- triclinic TaTe4I (No. 2): r2SCAN+rVV10 density 6.93 g/cm³, energy above competing phases -20 meV/atom, cohesive energy 3.62 eV/atom
- cubic SnIrTa (No. 216): GGA-PBE density 13.51 g/cm³, energy above competing phases -101 meV/atom, cohesive energy 6.72 eV/atom
- monoclinic Se18Br2 (No. 5): r2SCAN+rVV10 energy of formation -0.01 eV/atom
- monoclinic CuRhBa2Ge2 (No. 4): GGA-PBE density 6.29 g/cm³, cohesive energy 3.96 eV/atom, states at Fermi level 0.25 per eV per atom